Calculated properties

[vdW-DF3-opt1] CoMoNb (P1, No. 1): density of electronic states g(E) within roughly 0.4 eV on either side of the Fermi level = 1.062 states/eV per atom
[HISS] Sn2Pu (Cmmm, No. 65): density of electronic states g(E) within roughly 0.4 eV on either side of the Fermi level = 0.582 states/eV per atom, highest spin moment of any atom = 5.027 Bohr magnetons
[PBEsol] ordered Hf0.25Ti0.75Se2 (C2/m, No. 12), at p = 0.5 GPa: density of electronic states g(E) within roughly 0.4 eV on either side of the Fermi level = 0.301 states/eV per atom
[r2SCAN+D3(BJ)] Pt2Ti2Se5Te3 (P3m1, No. 156): density of electronic states g(E) within roughly 0.4 eV on either side of the Fermi level = 0.468 states/eV per atom